Computed values

PdCa$_2$As$_2$ (C2/m)
functional: r2SCAN meta-GGA
mean interband ε2 from 800 to 2500 nm: 6.0

Al$_7$Cu$_5$Zr (Imm2)
functional: r2SCAN meta-GGA
mean interband ε2 from 800 to 2500 nm: 42

LaBaS$_2$ (R-3m)
functional: r2SCAN+rVV10
mean interband ε2 from 800 to 2500 nm: 1.2

Mn$_3$LaGe$_2$ (P6$_3$/mmc)
functional: r2SCAN meta-GGA
mean interband ε2 from 800 to 2500 nm: 23

Ac2Al3Si (Pmm2)
functional: r2SCAN meta-GGA
mean interband ε2 from 800 to 2500 nm: 20

AlCu$_4$Sc (F-43m)
functional: r2SCAN meta-GGA
mean interband ε2 from 800 to 2500 nm: 59

ScCaSb (I4/mmm)
functional: r2SCAN+rVV10
mean interband ε2 from 800 to 2500 nm: 8.2

Ga$_3$ZnY$_2$ (Fmmm)
functional: r2SCAN meta-GGA
mean interband ε2 from 800 to 2500 nm: 18

Al$_4$PtNi$_3$ (P4/mmm)
functional: r2SCAN meta-GGA
mean interband ε2 from 800 to 2500 nm: 14

YLa$_5$Se$_6$ (C2/m)
functional: r2SCAN+rVV10
mean interband ε2 from 800 to 2500 nm: 4.2

Pt$_2$Rh$_5$Cr (I4/mmm)
functional: r2SCAN meta-GGA
mean interband ε2 from 800 to 2500 nm: 76

RhNiMn$_6$ (P4/mmm)
functional: r2SCAN meta-GGA
mean interband ε2 from 800 to 2500 nm: 26

AgMg$_3$ (Pmmn)
functional: r2SCAN meta-GGA
mean interband ε2 from 800 to 2500 nm: 26

RhCoSc$_2$ (P4/mmm)
functional: r2SCAN meta-GGA
mean interband ε2 from 800 to 2500 nm: 33

Sc4AgGa2Al (R-3m)
functional: r2SCAN meta-GGA
mean interband ε2 from 800 to 2500 nm: 22

Ba2InAl (Imm2)
functional: r2SCAN meta-GGA
mean interband ε2 from 800 to 2500 nm: 16

BaCaAu2Ge2 (P-3m1)
functional: r2SCAN meta-GGA
mean interband ε2 from 800 to 2500 nm: 18

Zn$_8$ZrSc$_2$ (Immm)
functional: r2SCAN meta-GGA
mean interband ε2 from 800 to 2500 nm: 38

CoIr (R-3m)
functional: r2SCAN meta-GGA
mean interband ε2 from 800 to 2500 nm: 72

Sc$_6$SbAs$_5$ (C2/m)
functional: r2SCAN meta-GGA
mean interband ε2 from 800 to 2500 nm: 8.9

ZrPo (P6$_3$/mmc)
functional: r2SCAN meta-GGA
mean interband ε2 from 800 to 2500 nm: 37

Al$_3$Zn$_9$Mo$_2$ (P-3m1)
functional: r2SCAN meta-GGA
mean interband ε2 from 800 to 2500 nm: 13

GaMnY$_2$C (P4/mmm)
functional: r2SCAN meta-GGA
mean interband ε2 from 800 to 2500 nm: 20

AuScY$_2$C (P4/mmm)
functional: r2SCAN meta-GGA
mean interband ε2 from 800 to 2500 nm: 18